DFT results

amorphous ternary oxide containing indium and gallium in a mole ratio of 1 to 1, O atom (bonded to 2 In and 1 Ga; 3.13 Å from the defect) at an O vacancy (charge 0; the missing O was bonded to 3 In and 1 Ga; nearest metals In at 1.6 Å, In at 2.0 Å, Ga at 2.4 Å, In at 2.4 Å and In at 3.7 Å); LAK on r2SCAN geometries (remark: such values missed their lab check; a learned potential made the glass); nuclear quadrupole coupling constant C_Q of ¹⁷O 4.43 MHz
uncovered (10-10) face of ZnO in the wurtzite structure, reaction SiH3(NiPr2) → SiH3* + NiPr2* (dissociative adsorption), lateral cell area of 1.34 nm²; HSE06-D3(BJ)//r2SCAN+rVV10 (remark: r2SCAN+rVV10 missed its lab check on barriers; a barrierless path may exist; a lower path may exist; other bonds change too; the path was followed in a higher electronic state); E_a from an intermediate 0.74 eV; TS energy vs. separated reactants -0.77 eV; reverse activation energy from an intermediate 0.60 eV; overall barrier height, largest energy difference between any state and a later, higher one 0.74 eV
Si (#227), decohesion at a (111) layer of phosphorus atoms substituting for silicon, P in the uncleaved crystal, P areal density 7.8 nm⁻², i.e. 1 per 2D primitive cell, uncharged cell, interlayer spacing 2.36 Å at the cut; r²SCAN; P Bader charge -1.50 e; minimum P-Si distance 2.269 Å
β-phase Si3N4 (0001) surface with areal densities of 6.0 NH2/nm² and 6.0 NH/nm², band of the Mo-N stretch of N bonded to Mo and Si (mixed with the Si-N stretch of N bonded to Mo and Si; twist of NH2 bonded to two Si; one mode per cell) at the reacting site before the step N-MoF5* + N2H4 → N-MoF4(NHNH2)* + HF (earlier: MoF6 binds at N-H and loses F as HF; one surface proton had also moved), A_cell = 1.5 nm²; rev-vdW-DF2; mean bond length ⟨r⟩ of the stretching bonds 1.783 Å
In-Ga-Zn oxide (amorphous, 3:2:1 metal atomic ratio), Ga atom (bonded to 4 O; 3.48 Å from the defect) at an O vacancy (charge +2; the missing O was bonded to 1 In, 2 Ga and 1 Zn; nearest metals Zn at 2.4 Å, Ga at 2.5 Å, In at 2.8 Å, Ga at 2.9 Å and Ga at 3.5 Å); r²SCAN (remark: such values missed their lab check; a learned potential made the glass); NQCC C_Q for Ga-71 3.2 MHz; asymmetry parameter η of the electric field gradient tensor 0.33
zinc adatom on hafnium (0001); transition-state theory on r2SCAN+rVV10 with PBEsol's prefactor (remark: this method missed its lab check on barriers; the slab's magnetism may be an artefact); Γ_hop per path in the easiest direction at 25 °C 2.9e+08 s⁻¹; Γ_hop per path in the easiest direction at 100 °C 1.7e+09 s⁻¹; Γ_hop per path in the easiest direction at 250 °C 1.3e+10 s⁻¹; Γ_hop per path in the easiest direction at 400 °C 4.2e+10 s⁻¹
amorphous ternary oxide containing indium and gallium in a mole ratio of 1 to 5, O atom (neighbours Ga at 1.83 Å (which has 4 O), Ga at 1.84 Å (4 O), In at 2.19 Å (6 O)), sample 6, generated by quenching, no defect introduced, smeared by 1 eV, energy axis anchored to the peak position measured for ZnO; r2SCAN with half a core hole (remark: not checked against measurements; a learned potential made the glass); O K-edge XANES peak height (absolute cross section, peak 1 of 2) 1.17 Mb; X-ray absorption cross-section σ at the 2nd of 2 O K-edge peaks 0.43 Mb
OH-covered monoclinic HfO2(-111) (2.3 terminal OH nm⁻², 2.3 bridging OH nm⁻²), band of the bend of OH bonded to two Hf (the 3rd highest in wavenumber of 4 such; one mode per cell) at the reacting site after the step O-H* + Si(nPr)Cl3 → O-Si(nPr)Cl2* + HCl, A_cell = 1.3 nm²; r2SCAN+rVV10 (remark: such values missed their lab check in r2SCAN+rVV10; the product may have lower forms); band position (harmonic approximation) 812 1/cm; harmonic wavenumber after deuteration (H → D) 592 1/cm
amorphous AlOF, ligand transfer F* + Al(C2H5)3 → C2H5* + AlF(C2H5)2, which hands C2H5 to a top Al atom (originally bonded to 4 F and 2 O), 1.39 nm² cell; r2SCAN+rVV10 (remark: one site of one small amorphous model; the starting site has a lower form); bond length of the newly formed C–Al bond in the product state 1.94 Å
5-fold site on the GaF3(01-12) surface, ligand transfer F* + Hhfac → hfac* + HF, which hands hfac to a top Ga atom (originally bonded to 5 F), A = 2.01 nm² per surface cell; r2SCAN+rVV10; oxygen-gallium distance in the transition-state geometry, for the bond that forms 1.91 Å; hydrogen-fluorine distance in the transition-state geometry, for the bond that forms 0.97 Å; hydrogen-oxygen distance in the transition-state geometry, for the bond that breaks 1.49 Å; fluorine-gallium distance in the transition-state geometry, for the bond that breaks 2.21 Å; lower bound on the barrier's imaginary frequency along the reaction coordinate at the transition state 124 1/cm
monoclinic ZrO2, La_Zr–H_i complex, charge 0, atom: Zr with 7 O at 2.12 to 2.20 Å and 1 H at 2.32 Å, 2.3 Å from the defect; HSE06 ΔSCF on r2SCAN geometries (remark: such values missed their lab check, which had only other elements); Zr 3d XPS chemical shift relative to the defect-free host 0.20 eV
interstitial N atom beneath the Mo(111) surface, weakest-bound N at 5.8 atoms/nm² (3/cell), most stable subsurface site at depth ≤ 2.15 Å, others still adsorbed; r2SCAN+rVV10 on rescaled rev-vdW-DF2 geometries (remark: the same calculation in rev-vdW-DF2 missed its lab check on pure metals); energy relative to adsorbed N 1.26 eV
Ar at the coincidence boundary between Mo (001) and TiN (001), solute replacing the most open Mo atom, one per 0.79 nm², 8:9 surface-cell coincidence, 45° rotation, strain on TiN -0.7% and -0.7%; r²SCAN (remark: not checked against measurements; an idealized interface, with no sites tried inside the TiN); energy of the segregated solute minus that of the solute on a substitutional site in bulk Mo -2.80 eV
Ru(0001), with a full layer of H in fcc hollows, C atom (in C16H40N4Ta, which has no bond to the surface; bonded to N and 3 C) of reacted Ta(NtBu)(NEt2)3 (turned into C16H40N4Ta (with H from the slab, with no bond to the surface)), coverage 0.63 per nm²; r2SCAN on r2SCAN+rVV10 geometries (remark: other products may be lower); C Bader charge (ground state) 0.47 e
cubic Y2O3 (Ia-3), Si migration by the interstitial mechanism, path: the lowest for long-range travel, charge 0; r²SCAN (remark: a rival form or path lies close; not checked against measurements); lowest principal value of the migration dipole tensor, P_saddle − ⟨P_ground⟩ with the ground state averaged over its orientations (positive when it dilates the lattice) -4.5 eV; second-largest eigenvalue of the migration dipole tensor P_sad − ⟨P_gs⟩, ground state averaged over its orientations, positive sign for dilation 1.7 eV; largest principal value of the saddle-point elastic dipole tensor relative to the orientationally averaged ground-state dipole tensor (positive for lattice expansion) 6.6 eV
amorphous In-Ga-Zn oxide (In:Ga:Zn = 2:3:1), In atom (neighbours O at 2.05, 2.05, 2.14, 2.27 and 2.50 Å; nearest metal Ga at 3.12 Å; 2.28 Å from the defect) at an O vacancy (charge +2; the missing O was bonded to 2 In, 1 Ga and 1 Zn; nearest metals In at 2.3 Å, In at 2.6 Å, Zn at 2.7 Å, Ga at 2.7 Å and In at 3.4 Å); LAK on r2SCAN geometries (remark: such values missed their lab check, which had only other elements; a learned potential made the glass); ¹¹⁵In NMR quadrupolar coupling parameter C_Q -268 MHz; asymmetry parameter η of the electric field gradient tensor 0.88
water attack on the SiF2-NH Si-N bond of the cyclic silicon nitride cluster SiF2NH(SiH2NH) in aqueous solution, associative route in pure H₂O, 3 explicit waters in addition to the reactants; ωB97M-V/SMD//B3LYP-D4 (remark: this method missed its lab check; the change with temperature is unreliable; ωB97M-V's Si-N barriers are far below those from measured etch rates); Δ‡G at 80 °C (greatest increase from the reactants or any preceding local minimum) 37.2 kJ mol⁻¹; log10 of the Eyring rate constant per bond (s⁻¹) in pure water at 80 °C 7.4; Δ‡G at 160 °C (greatest increase from the reactants or any preceding local minimum) 51.5 kJ mol⁻¹; log10 of the Eyring rate constant per bond (s⁻¹) in pure water at 160 °C 6.7
O at an interstitial site near the interface between (0001)-oriented 4H-SiC and its Al2O3 overlayer, 0.4 Å into the amorphous Al2O3 from interface 2, the C face, (000-1), of 4H-SiC against Al2O3, bonded to 1 C + 2 Si at charge +2, bonded to 1 Al + 1 C at charge -2; r²SCAN (remark: one site in one model; one charge is only metastable; the same calculation in HSE06 missed its lab check); (+1/0) charge transition level above the VBM of 4H-SiC -0.68 eV
diamond (C), B_C–Be_C complex, most favourable atomic arrangement for each defect charge; DD-r2SCAN (remark: the pair may not be bound); (-1/-2) defect level above the top of the valence band 3.48 eV; pressure derivative of the (-1/-2) level position above the valence-band maximum 0 meV/GPa; linear pressure coefficient of E_CBM − ε(-1/-2) 5 meV/GPa
alpha-quartz SiO2, Ge_Si–Na_i complex, total spin moment of 0 μB in the +1 charge state and 1 μB in the 0 charge state, with a metastable structure in the 0 charge state; DD-r2SCAN (remark: one charge is never the lowest (negative U)); (+1/0) defect level above the top of the valence band 7.98 eV; donor ionization energy (+1/0) 2.60 eV
Al2SbAs (#115), W_i, ordered phase of the alloy; HSE06 (remark: a lower state may be missing; this method missed its lab check on levels); 300 K emission peak width (FWHM) for capture of a VBM hole by the 0 charge state 0.20 eV
In-Ga-Zn oxide (amorphous, 1:4:1 metal atomic ratio), Ga atom (with a share of the trapped electrons; neighbours O at 1.83, 1.90 and 1.91 Å; nearest metal In at 2.64 Å; 1.48 Å from the defect) at an O vacancy (charge 0; the missing O was bonded to 1 In, 1 Ga and 1 Zn; nearest metals Ga at 1.5 Å, In at 1.8 Å, Zn at 2.5 Å, Ga at 3.3 Å and Ga at 3.5 Å); r²SCAN (remark: such values missed their lab check; a learned potential made the glass); NQCC C_Q for Ga-71 -16.1 MHz; asymmetry parameter η of the electric field gradient tensor 0.54
MgO, Cu_i, 1 × 10²⁰ cm⁻³ defects in the +2 charge state, 1 unpaired electron each, excluding scattering by free carriers; PBEsol (partly with r2SCAN force constants) + T-matrix and Boltzmann transport (remark: the same calculation in r2SCAN missed its lab check on dopants that give free carriers; the defect's scattering is probably a little low; leaves out scattering by the defect's spin or reorientation; may not be converged in the phonon mesh; rough, as an atom is too loosely held to be harmonic; sensitive to a small gap between the defect's levels); κ_ph at 300 K for a 20 nm phonon-boundary scattering length 14.1 W/mK; κ_ph at 300 K for a 100 nm phonon-boundary scattering length 20.1 W/mK; κ_ph at 300 K for a 1000 nm phonon-boundary scattering length 24.5 W/mK
bond scission in adsorbed C2H2 to give 2 CH* on the Co/Si-terminated surface of CoSi2(110); r2SCAN+rVV10//rev-vdW-DF2 (remark: not checked against measurements); ΔE_rxn (species adsorbed separately) 0.06 eV